CaNi<sub>2</sub>Si<sub>2</sub> [I4/mmm] (r2SCAN structure) was studied in PBEsol + Boltzmann transport with a constant mean free path (remark: not checked against measurements), where its relative resistivity change in a transverse magnetic field (orbital effect, averaged over three axes, B times mean free path of 100 T nm) equals 1.2 %, its relative resistivity change in a transverse magnetic field (orbital effect, averaged over three axes, B times mean free path of 1000 T nm) equals 31 %, its longitudinal orbital MR ratio [ρ(B) − ρ(0)]/ρ(0) at Bℓ = 100 T nm, three-axis mean equals 0.62 % and its longitudinal orbital MR ratio [ρ(B) − ρ(0)]/ρ(0) at Bℓ = 1000 T nm, three-axis mean equals 16 %.
Within PBEsol + Boltzmann transport with a constant mean free path, CsCl-type LiHg [Pm-3m] (r2SCAN structure) (remark: not checked against measurements) is found to have a relative resistivity change in a transverse magnetic field (orbital effect, averaged over three axes, B times mean free path of 100 T nm) of 0.39 %, a relative resistivity change in a transverse magnetic field (orbital effect, averaged over three axes, B times mean free path of 1000 T nm) of 17 %, a longitudinal orbital MR ratio [ρ(B) − ρ(0)]/ρ(0) at Bℓ = 100 T nm, three-axis mean of 0.15 % and a longitudinal orbital MR ratio [ρ(B) − ρ(0)]/ρ(0) at Bℓ = 1000 T nm, three-axis mean of 5.8 %.
Within PBEsol + Boltzmann transport with a constant mean free path, Cs<sub>5</sub>Cd<sub>2</sub>Tl<sub>11</sub> [Amm2] (r2SCAN structure, axes a < c < b) (remark: not checked against measurements) is found to have a relative resistivity change in a transverse magnetic field (orbital effect, averaged over three axes, B times mean free path of 100 T nm) of 5.0 %, a relative resistivity change in a transverse magnetic field (orbital effect, averaged over three axes, B times mean free path of 1000 T nm) of 110 %, a longitudinal orbital MR ratio [ρ(B) − ρ(0)]/ρ(0) at Bℓ = 100 T nm, three-axis mean of 2.5 % and a longitudinal orbital MR ratio [ρ(B) − ρ(0)]/ρ(0) at Bℓ = 1000 T nm, three-axis mean of 24 %.
Lu<sub>3</sub>Ni<sub>6</sub>Si<sub>2</sub> [Im-3m] (r2SCAN structure) was studied in r2SCAN with spin–orbit coupling + Boltzmann transport with a constant mean free path (remark: not checked against measurements), where its relative resistivity change in a transverse magnetic field (orbital effect, averaged over three axes, B times mean free path of 100 T nm) equals 4.4 %, its relative resistivity change in a transverse magnetic field (orbital effect, averaged over three axes, B times mean free path of 1000 T nm) equals 130 %, its longitudinal orbital MR ratio [ρ(B) − ρ(0)]/ρ(0) at Bℓ = 100 T nm, three-axis mean equals 1.0 % and its longitudinal orbital MR ratio [ρ(B) − ρ(0)]/ρ(0) at Bℓ = 1000 T nm, three-axis mean equals 11 %.
BaIr2Si2 [P21/c] (r2SCAN structure, axes b < c < a) was studied in r2SCAN + Boltzmann transport with a constant mean free path (remark: not checked against measurements), where its relative resistivity change in a transverse magnetic field (orbital effect, averaged over three axes, B times mean free path of 100 T nm) equals 1.7 %, its relative resistivity change in a transverse magnetic field (orbital effect, averaged over three axes, B times mean free path of 1000 T nm) equals 55 %, its longitudinal orbital MR ratio [ρ(B) − ρ(0)]/ρ(0) at Bℓ = 100 T nm, three-axis mean equals 0.84 % and its longitudinal orbital MR ratio [ρ(B) − ρ(0)]/ρ(0) at Bℓ = 1000 T nm, three-axis mean equals 17 %.
Within r2SCAN with spin–orbit coupling + Boltzmann transport with a constant mean free path, IrCuB [Fdd2] (r2SCAN structure, axes c < a < b) (remark: not checked against measurements) is found to have a relative resistivity change in a transverse magnetic field (orbital effect, averaged over three axes, B times mean free path of 100 T nm) of 2.6 %, a relative resistivity change in a transverse magnetic field (orbital effect, averaged over three axes, B times mean free path of 1000 T nm) of 69 %, a longitudinal orbital MR ratio [ρ(B) − ρ(0)]/ρ(0) at Bℓ = 100 T nm, three-axis mean of 1.3 % and a longitudinal orbital MR ratio [ρ(B) − ρ(0)]/ρ(0) at Bℓ = 1000 T nm, three-axis mean of 22 %.
L12 MgAg<sub>3</sub> [Pm-3m] (r2SCAN structure) was studied in PBEsol + Boltzmann transport with a constant mean free path (remark: not checked against measurements), where its relative resistivity change in a transverse magnetic field (orbital effect, averaged over three axes, B times mean free path of 100 T nm) equals 2.4 %, its relative resistivity change in a transverse magnetic field (orbital effect, averaged over three axes, B times mean free path of 1000 T nm) equals 40 %, its longitudinal orbital MR ratio [ρ(B) − ρ(0)]/ρ(0) at Bℓ = 100 T nm, three-axis mean equals 1.0 % and its longitudinal orbital MR ratio [ρ(B) − ρ(0)]/ρ(0) at Bℓ = 1000 T nm, three-axis mean equals 14 %.
Within r2SCAN with spin–orbit coupling + Boltzmann transport with a constant mean free path, YNiAl<sub>4</sub> [Cmcm] (r2SCAN structure, axes a < c < b) (remark: not checked against measurements) is found to have a relative resistivity change in a transverse magnetic field (orbital effect, averaged over three axes, B times mean free path of 100 T nm) of 2.3 %, a relative resistivity change in a transverse magnetic field (orbital effect, averaged over three axes, B times mean free path of 1000 T nm) of 50 %, a longitudinal orbital MR ratio [ρ(B) − ρ(0)]/ρ(0) at Bℓ = 100 T nm, three-axis mean of 1.1 % and a longitudinal orbital MR ratio [ρ(B) − ρ(0)]/ρ(0) at Bℓ = 1000 T nm, three-axis mean of 19 %.
Pd<sub>3</sub>Te<sub>2</sub> [Cmcm] (r2SCAN structure, axes a < c < b) was studied in r2SCAN with spin–orbit coupling + Boltzmann transport with a constant mean free path (remark: not checked against measurements), where its relative resistivity change in a transverse magnetic field (orbital effect, averaged over three axes, B times mean free path of 100 T nm) equals 2.9 %, its relative resistivity change in a transverse magnetic field (orbital effect, averaged over three axes, B times mean free path of 1000 T nm) equals 72 %, its longitudinal orbital MR ratio [ρ(B) − ρ(0)]/ρ(0) at Bℓ = 100 T nm, three-axis mean equals 1.3 % and its longitudinal orbital MR ratio [ρ(B) − ρ(0)]/ρ(0) at Bℓ = 1000 T nm, three-axis mean equals 22 %.
Re<sub>3</sub>N [P-6m2] (r2SCAN structure) was studied in LAK + Boltzmann transport with a constant mean free path (remark: not checked against measurements), where its relative resistivity change in a transverse magnetic field (orbital effect, averaged over three axes, B times mean free path of 100 T nm) equals 0.21 %, its relative resistivity change in a transverse magnetic field (orbital effect, averaged over three axes, B times mean free path of 1000 T nm) equals 9.3 %, its longitudinal orbital MR ratio [ρ(B) − ρ(0)]/ρ(0) at Bℓ = 100 T nm, three-axis mean equals 0.053 % and its longitudinal orbital MR ratio [ρ(B) − ρ(0)]/ρ(0) at Bℓ = 1000 T nm, three-axis mean equals 2.3 %.
Within HSE06 + Boltzmann transport with a constant mean free path, Li2AuTl [F-43m] (r2SCAN structure) (remark: not checked against measurements; the lattice has imaginary phonons at 295 K in one or more functionals) is found to have a relative resistivity change in a transverse magnetic field (orbital effect, averaged over three axes, B times mean free path of 100 T nm) of 0.31 %, a relative resistivity change in a transverse magnetic field (orbital effect, averaged over three axes, B times mean free path of 1000 T nm) of 16 %, a longitudinal orbital MR ratio [ρ(B) − ρ(0)]/ρ(0) at Bℓ = 100 T nm, three-axis mean of 0.21 % and a longitudinal orbital MR ratio [ρ(B) − ρ(0)]/ρ(0) at Bℓ = 1000 T nm, three-axis mean of 9.8 %.
Within r2SCAN + Boltzmann transport with a constant mean free path, Li2PdIn [F-43m] (r2SCAN structure) (remark: not checked against measurements) is found to have a relative resistivity change in a transverse magnetic field (orbital effect, averaged over three axes, B times mean free path of 100 T nm) of 0.42 %, a relative resistivity change in a transverse magnetic field (orbital effect, averaged over three axes, B times mean free path of 1000 T nm) of 18 %, a longitudinal orbital MR ratio [ρ(B) − ρ(0)]/ρ(0) at Bℓ = 100 T nm, three-axis mean of 0.17 % and a longitudinal orbital MR ratio [ρ(B) − ρ(0)]/ρ(0) at Bℓ = 1000 T nm, three-axis mean of 6.2 %.
LuNiGa<sub>2</sub> [Cmcm] (r2SCAN structure, axes a < c < b) was studied in r2SCAN + Boltzmann transport with a constant mean free path (remark: not checked against measurements), where its relative resistivity change in a transverse magnetic field (orbital effect, averaged over three axes, B times mean free path of 100 T nm) equals 1.4 %, its relative resistivity change in a transverse magnetic field (orbital effect, averaged over three axes, B times mean free path of 1000 T nm) equals 27 %, its longitudinal orbital MR ratio [ρ(B) − ρ(0)]/ρ(0) at Bℓ = 100 T nm, three-axis mean equals 0.35 % and its longitudinal orbital MR ratio [ρ(B) − ρ(0)]/ρ(0) at Bℓ = 1000 T nm, three-axis mean equals 8.5 %.
Within PBEsol + Boltzmann transport with a constant mean free path, Y2Au2In [P4/mbm] (r2SCAN structure) (remark: not checked against measurements) is found to have a relative resistivity change in a transverse magnetic field (orbital effect, averaged over three axes, B times mean free path of 100 T nm) of 3.3 %, a relative resistivity change in a transverse magnetic field (orbital effect, averaged over three axes, B times mean free path of 1000 T nm) of 61 %, a longitudinal orbital MR ratio [ρ(B) − ρ(0)]/ρ(0) at Bℓ = 100 T nm, three-axis mean of 2.1 % and a longitudinal orbital MR ratio [ρ(B) − ρ(0)]/ρ(0) at Bℓ = 1000 T nm, three-axis mean of 24 %.
antiperovskite Ni<sub>3</sub>InN (r2SCAN structure) was studied in r2SCAN with spin–orbit coupling + Boltzmann transport with a constant mean free path (remark: not checked against measurements), where its relative resistivity change in a transverse magnetic field (orbital effect, averaged over three axes, B times mean free path of 100 T nm) equals 0.81 %, its relative resistivity change in a transverse magnetic field (orbital effect, averaged over three axes, B times mean free path of 1000 T nm) equals 55 %, its longitudinal orbital MR ratio [ρ(B) − ρ(0)]/ρ(0) at Bℓ = 100 T nm, three-axis mean equals 0.26 % and its longitudinal orbital MR ratio [ρ(B) − ρ(0)]/ρ(0) at Bℓ = 1000 T nm, three-axis mean equals 5.6 %.
Within r2SCAN + Boltzmann transport with a constant mean free path, Ni3C [R-3c] (r2SCAN structure) (remark: not checked against measurements) is found to have a relative resistivity change in a transverse magnetic field (orbital effect, averaged over three axes, B times mean free path of 100 T nm) of 1.2 %, a relative resistivity change in a transverse magnetic field (orbital effect, averaged over three axes, B times mean free path of 1000 T nm) of 29 %, a longitudinal orbital MR ratio [ρ(B) − ρ(0)]/ρ(0) at Bℓ = 100 T nm, three-axis mean of 0.59 % and a longitudinal orbital MR ratio [ρ(B) − ρ(0)]/ρ(0) at Bℓ = 1000 T nm, three-axis mean of 12 %.